Computed values

Calculations on the (110) surface of Y3Au2Zn in P4/mmm (7.5 Å film) with HSE (remark: doubtful) yield a DOS within ~0.2 eV of E$_{F}$ of 0.771 states/eV per atom.

With rVV10, we obtain for substitutional Sn on the Sb site (site 4 of 4) in Sb$_{4}$Te$_{3}$ in C2/m (1 in every 24 substituted) a ΔE$_{sub}$ of -0.31 eV.

With r²SCAN, we obtain for Ga$_{2}$Y$_{8}$InMg$_{5}$ in I4mm (dopants far apart) a DOS within ~0.4 eV of E$_{F}$ of 0.735 states/eV per atom and a pair interaction energy (negative = attractive) of 0.091 eV.

Calculations on L12 Tl$_{3}$Tb with r²SCAN (remark: not the ground state) yield a magnetization M of 1.51 μB per atom.

With MACE-MPA-0 (machine-learned potential), we obtain for substitutional Cd on the In site (site 2 of 3) in In$_{4}$Pd$_{3}$RhSr$_{2}$ in C222 (1 in every 12 substituted) a ΔE$_{sub}$ of 0.25 eV.

With HSEsol, we obtain for an AlInV$_{4}$C$_{2}$(11$\bar{2}$0) slab in P$\bar{6}$m2 (thickness t = 7.3 Å) a WF of 3.85 eV.

With GGA-PBEsol, we obtain for substitutional Zn on the As site in BiSr$_{5}$As$_{2}$ in Fmmm (1 in every 8 substituted) a DOS within ~0.4 eV of E$_{F}$ of 0.416 states/eV per atom.

With HISS, we obtain for a HgAg$_{2}$GeS$_{3}$Te(010) slab in Cm (thickness t = 12.0 Å) a theoretical bandgap energy of 2.12 eV.

Calculations on Hf$_{6}$CN in P$\bar{3}$1c with r²SCAN+rVV10 (remark: doubtful: it includes the strain energy of another functional's geometry) yield an E$_{form}$ of -0.83 eV per atom.

Calculations on substitutional Os on the Ru site in Ru$_{2}$B$_{3}$ in P6$_{3}$/mmc (1 in every 16 substituted) with GGA-PBEsol yield a ΔE$_{sub}$ of 0.19 eV.

With SevenNet-l3i5 (machine-learned potential), we obtain for substitutional Zr on the Zn site in stannite ZnCu$_{2}$SiTe$_{4}$ (1 in every 5 substituted) a ΔE$_{sub}$ of 0.14 eV.

Calculations on substitutional As on the P site in AuKRbP in Ama2 (1 in every 8 substituted) with r²SCAN+rVV10 (remark: doubtful: it includes the strain energy of another functional's geometry) yield a ΔE$_{sub}$ of -0.10 eV.

With r²SCAN, we obtain for AlPtLaO$_{6}$ in P312 an a of 5.075 Å and a c-axis length of 5.213 Å.

With HSE, we obtain for a PdPt$_{2}$Ge$_{4}$(11$\bar{2}$0) slab in R$\bar{3}$m (thickness t = 4.0 Å) (remark: doubtful: it includes the strain energy of another functional's geometry) a surface energy of 0.95 J/m^2.

Calculations on a Ni$_{6}$MgGe$_{6}$(10$\bar{1}$1) slab in P6/mmm (thickness t = 11.4 Å) with DFT-LDA (remark: doubtful: it includes the strain energy of another functional's geometry) yield a surface energy of 1.33 J/m^2.

Calculations on IrSc$_{3}$O$_{7}$ in C222$_{1}$ with DFT-LDA (remark: not the ground state) yield a DOS within ~0.4 eV of E$_{F}$ of 0.462 states/eV per atom, a degree of spin polarisation around E$_{F}$ of -11.47 % and a largest local spin magnetic moment μ$_{spin}$ of 0.745 Bohr magnetons.

Calculations on In$_{3}$ZnBa in I4mm with r²SCAN+rVV10 yield a volume of 26.9 A^3/atom.

Calculations on an IrTa(110) slab in P4/mmm (thickness t = 6.0 Å) with PET-OMat-S (machine-learned potential) yield a surface energy of 2.75 J/m^2.

With AM05, we obtain for substitutional Pb on the Bi site in Bi$_{2}$Pd$_{4}$Sr$_{3}$Sb$_{2}$ in P$\bar{3}$m1 (1 in every 8 substituted) a DOS within ~0.4 eV of E$_{F}$ of 0.360 states/eV per atom.

Calculations on a SnPd$_{7}$P$_{2}$(110) slab in Fmmm (thickness t = 4.0 Å) with HISS yield a theoretical bandgap energy of 0.00 eV.

Calculations on Ni$_{3}$PdLaB in P6/mmm with WC yield a DOS within ~0.4 eV of E$_{F}$ of 0.462 states/eV per atom.

With SevenNet-0 (machine-learned potential), we obtain for a MnMoNbTa(110) slab in F$\bar{4}$3m (thickness t = 4.4 Å) a surface energy of 2.43 J/m^2.

Calculations on the (10-10) surface of CdCo2F6 in P-31m (4.5 Å film) with LDA+U yield a largest local spin magnetic moment μ$_{spin}$ of 2.727 Bohr magnetons.

Calculations on substitutional Fe on the Ni site in NiNa$_{2}$KO$_{2}$ in I4/mmm (1 in every 5 substituted) with GGA-PBEsol (remark: doubtful: two programs disagree under PBEsol) yield a DOS within ~0.4 eV of E$_{F}$ of 0.399 states/eV per atom.

Calculations on Sc2S2Te in Immm with r²SCAN+SOC yield a hole effective mass m$_{h}$* harmonically averaged over directions of 0.298 mₑ.

With EAM (force field), we obtain for Ag2Cu2Pd in Amm2 a Voigt–Reuss–Hill shear modulus of 35.35 GPa, a modulus of elasticity (Hill average) of 97.07 GPa, a Γ-point frequency of the computational cell's topmost phonon branch of 208.7 cm⁻¹, an enthalpy of mixing ΔH$_{mix}$ from the I4/mmm end members Ag$_{2}$Cu$_{3}$ and Ag$_{2}$Pd$_{3}$ of -1.112 meV per atom, a Poisson's ratio (Voigt–Reuss–Hill average) of 0.373 and a v$_{L}$ (polycrystal) of 4.154 km s⁻¹.

Calculations on a BeK$_{2}$O$_{2}$(010) slab in P2$_{1}$/c (thickness t = 11.5 Å) with HSEsol yield an IP of 4.22 eV.

Calculations on a neutral missing Pd atom (11-fold site) in Pd$_{6}$SrSi$_{4}$ in P$\bar{6}$m2 (33 atoms per supercell, pure elements as reference) with MACE-MPA-0 (machine-learned potential) yield a formation energy of 2.07 eV.

With HSE, we obtain for an IrLaGe$_{2}$(001) slab in Cmcm (thickness t = 6.6 Å) a DOS within ~0.2 eV of E$_{F}$ of 0.344 states/eV per atom.

Calculations on a Zn$_{3}$Mg$_{2}$SSe$_{4}$(11$\bar{2}$0) slab in R3m (thickness t = 4.0 Å) with EV93 yield an IP of 5.52 eV.

Calculations on an AlPtLa$_{2}$(11$\bar{2}$0) slab in R3m (thickness t = 9.1 Å) with HSE yield a DOS within ~0.2 eV of E$_{F}$ of 0.707 states/eV per atom.

Calculations on CoTi$_{6}$Se$_{2}$ in P$\bar{6}$2m with SevenNet-l3i5 (machine-learned potential) yield a lowest zone-centre optic mode frequency (negative when imaginary) of 78.35 cm⁻¹.